Computed values

| formula | space group | functional | bulk modulus [GPa] |
|---|---|---|---|
| PtAuSn8 | C222 | PET-OMat-S (machine-learned potential) | 50 |
| ordered InP0.5Sb0.5 | P3m1 | PBE | 45 |
| aluminum gallium niobium nitride AlGa2Nb3N8 | Pm | SevenNet-l3i5 (machine-learned potential) | 134 |
| ordered Hg0.8Zn0.2Se | R3m | PET-OMat-S (machine-learned potential) | 43 |